Calculated properties

BaIn4 (C2/m) was studied in r2SCAN, where its width of hyperbolic range equals 0.00 eV and its mean interband ε2 from 800 to 2500 nm equals 42.